First-principles data

r2SCAN+rVV10 predicts that the reaction O-H* + MoCl5 → O-MoCl4* + HCl at a full inhibitor layer of HCOOH (bound by HCOOH + OH* → CHO2* + H2O; 4.1 per nm²), less one molecule per cell, on a-SiO2 with a surface OH coverage of 4.1 per nm² (1.45 nm² supercell) (remark: one patch of a glass that a learned potential made; the slab has a lower form) has a r‡(H–Cl) for the reacting atoms of 1.47 Å, a r‡(Mo–O) for the reacting atoms of 2.05 Å, a r‡(O–H) for the reacting atoms of 1.34 Å and a r‡(Mo–Cl) for the reacting atoms of 2.61 Å.
r2SCAN+rVV10 gives the reaction O-H* + MoO2Cl2 → O-MoO2Cl* + HCl at a full inhibitor layer of iodoethane (bound by EtI + H* → C2H5* + HI; 4.5 per nm²) on a-Al2O3 with a surface OH coverage of 7.2 per nm² (1.11 nm² supercell) (remark: an unconfirmed saddle; one patch of a glass that a learned potential made; the slab has a lower form) a r‡(H–Cl) for the reacting atoms of 1.56 Å, a r‡(Mo–O) for the reacting atoms of 2.30 Å, a r‡(O–H) for the reacting atoms of 1.20 Å and a r‡(Mo–Cl) for the reacting atoms of 3.07 Å.